Within DFT (r2SCAN), K2CeY2Zr2O10 [I4/mmm] is found to have a density ρ of 4.84 g/cm³, a decomposition energy (negative if stable) of 28 meV/atom and a cohesive energy Ec of 6.56 eV per atom.